With HSE06 on r2SCAN geometries, we obtain for an In atom (bonded to 6 O; 3.43 Å from the defect) at interstitial H (charge -1; as H on metal; nearest metals Ga at 1.8 Å, In at 2.0 Å, Zn at 2.3 Å, Ga at 2.9 Å and In at 3.2 Å) in amorphous InGaZnO4 (remark: such values missed their lab check, which had only other elements; a learned potential made the glass; usually not the lowest form at this charge; includes a lasting rearrangement of the glass) a QCC C_Q for In-115 of 123 MHz.
Calculations on In3/MoS2 monolayer, freestanding, with 1 in 16 top S atoms vacant (lowest-energy geometry found, no chemical reaction with the support) with rev-vdW-DF2 (remark: the same calculation in r2SCAN+rVV10 missed its lab check; a much lower form may have been missed; a cluster changed between flat and heaped in this method; the heaped form may be barely stable, or a saddle; the flat form isn't level) yield an Eb = (E_slab + n E_atom − E_cluster/slab)/n of 2.21 eV.
Calculations on one NO molecule in silicon oxycarbide (amorphous, 9 at% C, 0 at% H, model formula Si42C10O64) (permeation bottleneck of one glass cell, within a ring comprising 7 silicon and 7 oxygen atoms, nearest atom of the undisturbed matrix 2.29 Å from the centre, shortest contact 2.50 Å, O to O) with transition-state theory on r2SCAN+rVV10 (remark: not checked against measurements; the glass is a bond-switching model; the search can miss sites where the gas takes an electron or reacts; the barrier is only a lower bound for its path; uncertain by an order of magnitude or more; a real film may be far more permeable) yield a log10 of that cell's dilute-gas permeability in mol/(m s Pa) at 25 °C of -23.5, a log10 of that cell's dilute-gas permeability in mol/(m s Pa) at 200 °C of -20.5, a log10 of that cell's dilute-gas permeability in mol/(m s Pa) at 400 °C of -18.9 and a log10 of that cell's dilute-gas permeability in mol/(m s Pa) at 900 °C of -17.2.
With r2SCAN meta-GGA, we obtain for the Mo atom at the [1-210]-axis symmetric tilt grain boundary on the (10-12) plane of hcp Ru (solute replacing Ru at 2.9 Å from the GB plane, coverage of 1 atom per 0.69 nm²) (remark: this method missed its lab check) an energy of the segregated solute minus that of the solute on a substitutional site in bulk Ru of -0.11 eV.
Calculations on gaseous CBr (name: bromomethylidyne radical) with CCSD(T)//ωB97X-D3(BJ) yield an ionization energy (adiabatic) of 8.63 eV.
With r2SCAN+rVV10, we obtain for the reaction Al* + 3 F* + SiCl4(g) → Al vacancy + AlF2Cl(g) + SiFCl3(g) at a top Al atom (originally bonded to 3 O and 3 F) on fluorinated alpha-Al2O3(0001), 15.3 F/nm² (simulation cell with a 1.37 nm² cross-section parallel to the surface) (remark: this method missed its lab check on which materials etch) a ΔE_overall per atom removed of 4.53 eV.
With r2SCAN meta-GGA, we obtain for a Zn atom (bonded to 4 O; 3.50 Å from the defect) at an O vacancy (charge 0; the missing O was bonded to 4 Zn; nearest metals Zn at 1.7 Å, Zn at 1.9 Å, Zn at 2.1 Å, Zn at 2.8 Å and Zn at 2.9 Å) in amorphous indium zinc oxide with an atomic In:Zn ratio of 1:5 (remark: not checked against measurements; a learned potential made the glass; it may ionize in a larger cell; with the core hole its sign may differ) a Zn 1s binding energy shift in the initial-state approximation, relative to the Zn mean in the pristine film of 0.01 eV and an initial-state Zn 1s core-level binding energy shift relative to the same atom in the defect-free structure of 0.00 eV.
Calculations on a single Au atom adsorbed on the H-passivated Si(100)-2×1 surface with one H per dimer atom (incl. any reaction with the surface) with r2SCAN+rVV10 (remark: this method missed its lab check; it reacts with the surface, and a lower structure may well be missing) yield an energy gain on adsorption of an isolated atom, E(slab) + E(free atom) − E(adatom/slab) of 2.39 eV.
Calculations on an O atom (bonded to 1 In and 1 Ga; to 1 In, 1 Ga and 1 Zn without the defect; 2.29 Å from the defect) at an O vacancy (charge +2; the missing O was bonded to 2 In, 1 Ga and 1 Zn; nearest metals In at 2.0 Å, Zn at 2.3 Å, Ga at 2.3 Å, In at 2.7 Å and In at 3.4 Å) in amorphous phase of In-Ga-Zn-O with 4:2:3 cation stoichiometry with HSE06 on r2SCAN geometries (remark: such values missed their lab check; a learned potential made the glass; the structure isn't a minimum in HSE06) yield a ¹⁷O NMR quadrupolar coupling parameter C_Q of 6.14 MHz.
Calculations on the gas-phase reaction Ta(CF3)F4 → TaF4 + CF3 with PBE0-D3(BJ) yield a ΔH_diss(298 K) of the bond of 238.3 kJ mol⁻¹ and a ΔS of reaction at T = 298 K and p = 1 bar of 174 J/(mol K).
With r2SCAN+rVV10, we obtain for one triplet O2 molecule in amorphous SiBCN with 8 at.% H (Si28B24N54C8H10 model) (remark: not checked against measurements; the glass is a bond-switching model; the search can miss sites where the gas takes an electron or reacts; in some cells counted from a lower form of the glass, or another electronic state may be lower, or a lower site may be missing) a ΔE_sol (free gas → lowest-energy site, negative if exothermic, median over 5 cells) of -0.36 eV and a ZPE-corrected solution energy at the most stable site (relative to the free gas, negative if bound, median of 5 cells) of -0.34 eV.
Calculations on gaseous GeCl3(NH2) (name: aminotrichlorogermane) with ωB97M-V//ωB97X-D3(BJ) (remark: not checked against measurements) yield a vertical ionisation energy (VIE) of 10.84 eV, an ionization energy (adiabatic) of 9.93 eV, an adiabatic electron affinity EA_ad of 1.47 eV and an E(neutral) − E(anion) at the anion's equilibrium geometry of 3.38 eV.
With HSE06 (partly with r2SCAN force constants) + T-matrix and Boltzmann transport, we obtain for the oxygen monovacancy (V_O) in monoclinic gallium(III) oxide (threefold-coordinated O site with two tetrahedral Ga neighbors, neutral charge state, defect concentration 1 × 10²⁰ cm⁻³) (remark: the same calculation in r2SCAN missed its lab check; a lower structure may have been missed; this charge state may not be the stable one) an average phonon-defect scattering rate at 1.5 THz of 0.81 ns⁻¹, an average phonon-defect scattering rate at 2 THz of 3.2 ns⁻¹, an average phonon-defect scattering rate at 3 THz of 30 ns⁻¹, an average phonon-defect scattering rate at 4 THz of 43 ns⁻¹ and an average phonon-defect scattering rate at 6 THz of 56 ns⁻¹.
With ωB97X-D3(BJ), we obtain for the gas-phase protolysis MoCp(CO)2(NO) + HCOOH → Mo(HCOO)(CO)2(NO) + CpH a Mo-O bond length in the first product (bond formed by the reaction) of 2.19 Å, a Mayer bond order of the new Mo-O bond in the first product of 0.82, a Mo Hirshfeld charge (first product) of 0.52 e, a H–C internuclear separation for the new bond in the second-listed product of 1.11 Å and a MBO(H–C) for the new bond in the second product of 0.92.
Calculations on Ca on In's site in bixbyite In2O3 (Ia-3) (in its lowest form at each charge) with HSE06 hybrid DFT (remark: not checked against measurements) yield a relaxation volume in charge state -1 with the Fermi level at the valence band maximum of 5.6 Å^3, a relaxation volume in charge state -1 with the Fermi level at the conduction band minimum of -0.3 Å^3, a strain derivative of the defect formation energy, dE_f/dε, for biaxial tension in the (001) plane, q = -1, EF at the VBM of -62 meV/%, a minimum ∂E_form/∂ε over orientations, uniaxial tension along [110] with lateral relaxation, charge state -1, Fermi level at Ev of -27 meV/% and a formation energy change per unit tensile strain under [110] uniaxial stress, highest value over orientations, q = -1, EF at the valence band maximum of -15 meV/%.
Calculations on the reaction cyclo[CCHCHCHCH]* → CHCHCHCCH* on Al-terminated RuAl(100) with r2SCAN+rVV10//rev-vdW-DF2 (remark: the same calculation in rev-vdW-DF2 missed its lab check) yield an activation energy from the adsorbed reactant of 2.02 eV.
Calculations on a surface Ti atom (bonded to 5 O, and to N of the adsorbate; 0.5 Å below the adsorbate-free surface's top heavy atom) beside the adsorbed product of the step Hf(NMe2)4 → Hf(NMe2)3* + NMe2* on clean anatase TiO2(101) (areal coverage of 0.86 per square nanometer) with r2SCAN ΔSCF on r2SCAN+rVV10 geometries (remark: its lab check passed, but had no case like this; the product may have lower forms; less sure for a transition metal in a compound) yield a Ti 2p3/2 CLS in the initial-state approximation, relative to the substrate peak of -0.62 eV.
With PBEsol ΔSCF on r2SCAN+rVV10 geometries, we obtain for a Ti atom (in Cl3Ti; bonded to 3 Cl, and to 3 Rh of the surface) of the adsorbed product of the step TiCl4 → TiCl3* + Cl* on adsorbate-free Rh (111) facet (areal coverage of 1.01 per square nanometer) (remark: its lab check passed, but had no case like this; its calibration, in a metal, may not carry over; the product may have lower forms; less sure for a transition metal in a compound) an EB(Ti 2p3/2) (EF = 0, calibrated to one experimental line) of 454.95 eV.
With LAK on r2SCAN geometries, we obtain for an In atom (bonded to 6 O; 3.86 Å from the defect) at an O vacancy holding two H (charge +2; as one H on metal and a hydroxyl; the missing O was bonded to 1 In, 1 Ga and 2 Zn; nearest metals Ga at 1.9 Å, Zn at 2.0 Å, Zn at 2.2 Å, In at 3.1 Å and Ga at 3.5 Å) in amorphous phase of In-Ga-Zn-O with 1:3:6 cation stoichiometry (remark: such values missed their lab check, which had only other elements; a learned potential made the glass; the sign means little, as η is near 1) a QCC C_Q for In-115 of -168 MHz.
Calculations on the reaction S (adatom) + Si (top layer) → S (top layer) + Si (adatom) (incorporation of an adatom) on clean strained-Si (001) surface (2×1, −1.5% in-plane strain) (cell cross-section 2.29 nm² parallel to the surface) with HSE06-D3(BJ)//r2SCAN+rVV10 (remark: not checked against measurements) yield an incorporation energy (negative if favourable) of 0.62 eV.
Calculations on the gas-phase dissociation AlMe3(NCMe) → AlMe3 + MeCN (NCMe: acetonitrile) with CCSD(T)//ωB97X-D3(BJ) (remark: not checked against measurements) yield a 0 K bond dissociation energy of 0.73 eV.
Calculations on gaseous BMe(PH3) (name: methyl(phosphine)boron) with ωB97M-V//ωB97X-D3(BJ) (remark: not checked against measurements) yield an E(neutral) − E(anion) at the anion's equilibrium geometry of 0.43 eV.
Calculations on the reaction HfF(NH2)(g) + e⁻ → HfF(g) + NH2⁻(g) with PBE0-D3(BJ)//ωB97X-D3(BJ) (remark: not checked against measurements; the spin-orbit correction may lower a closed shell slightly too much) yield a thermochemical threshold Eth(0 K) of 3.78 eV.
Calculations on P_Al at the Σ3 (111)[1-10] STGB in CsCl-type IrAl (substitutional at the most compressed Al site, one solute per 0.62 nm²) with r2SCAN meta-GGA (remark: not checked against measurements) yield a segregation energy relative to a substitutional site in bulk IrAl (negative = favorable segregation) of -2.35 eV.
With rev-vdW-DF2, we obtain for Ag at the Cu(111)/bilayer graphene coincidence interface (1 solute atom/0.66 nm², supercell matching 12:13 surface cells, rotation θ = 16.1°, ε(graphene) = -1.5%, -1.5%) (remark: the same calculation in r2SCAN missed its lab check; an idealized interface, with no sites tried inside the graphene) a segregation-induced change in the ideal work of separation per solute atom left on the graphene side (Rice-Wang, negative = embrittling) of 2.60 eV.
With RPBE on rescaled rev-vdW-DF2 geometries, we obtain for H migration (inward) at PtSi(011) (Si termination) (axes b < a < c, 1.3 H atoms/nm², from its most stable site on the surface to that up to 2.37 Å deep) (remark: not checked against measurements; run without spin, though it may be magnetic) an overall activation barrier Ea (not ZPE-corrected) of 2.02 eV.
With one-shot HSE06 on r2SCAN+rVV10 orbitals and geometries, we obtain for a free-standing (-101) film of 8 cation layers cut from monoclinic (P21/c) Hf0.5Zr0.5O2 (Hf and Zr in alternate planes, with 1 × (O replaced by 2 Cl) on each face per 35 Å² cell) (remark: not checked against measurements; the k-mesh can miss a band edge) an electron affinity from the bulk CBM, averaged over both surfaces of 4.28 eV.
Calculations on Li-Hf co-doped wurtzite GaN with 8.33% Li and 16.7% Hf on the cation sites (cell and ions relaxed to zero stress, one Ga36Hf8Li4N48 SQS cell, single ferroelectric domain) with DFT-LDA (remark: not checked against measurements) yield a stiffness tensor element c11 of 286 GPa, a stiffness tensor element c12 of 129 GPa, a stiffness tensor element c13 of 109 GPa, a stiffness tensor element c33 of 254 GPa and a stiffness tensor element c44 of 75 GPa.
With rev-vdW-DF2, we obtain for C2H4 on Al-terminated γ-TiAl(110) a vibrational zero-point energy change accompanying adsorption of -0.01 eV, a Bader charge on the adsorbate (net) of -1.49 e, an adsorbate-induced work function change, one adsorbate per 1.37 nm² of -0.35 eV and a highest harmonic wavenumber of the adsorbate of 2991 1/cm.
With rev-vdW-DF2//r2SCAN+rVV10, we obtain for Mo(CO)6 adsorbed on bare Cu(111) (0.88 nm² cell) (remark: this method missed its lab check on desorption) a molecular adsorption energy (negative if bound) of -0.03 eV.
Calculations on one Nb atom on free-standing monolayer h-BN with a single B vacancy whose 3 rim atoms are replaced by O with HSE06+rVV10 on r2SCAN+rVV10 geometries (remark: not checked against measurements; assumes that the spin changes freely) yield a permeation barrier across the sheet, referenced to the lowest-energy site of 1.73 eV.
With ωB97X-D3(BJ), we obtain for gaseous Sn(CH2SiMe3)Cl3⁺ (doublet, cation of: trichloro(trimethylsilylmethyl)tin) (remark: the ion is at best metastable) a maximum Cl–Sn–Cl valence angle of 113 degrees.